First-principles data

- monoclinic BeZn₃Se₄ (space group Pm, #6): PBEsol lowest optical phonon at the zone centre (negative if imaginary) 54.24 cm⁻¹, mean electronic relative permittivity 6.925, long-wavelength refractive index (mean over directions) 2.631
- tetragonal Ag₂CuTaTe₄ (space group P4̄2m, #111), under 3 GPa: HSE06 computed band gap 1.7 eV